Computed values

CuAl2 (space group No. 140), Mg substituting for Al (Mg_Al) by PBEsol on r²SCAN geometries (remark: not checked against measurements) → solution energy (against bulk Mg and bulk Al) 0.21 eV
added gallium atom in amorphous SiO2 of normal density made by bond switching, total cell charge 0, mean over cells of the lowest-energy site by r2SCAN meta-GGA (remark: not checked against measurements; the glass is a bond-switching model) → solution energy (against bulk Ga) 2.51 eV, solution energy (against a free Ga atom) -0.32 eV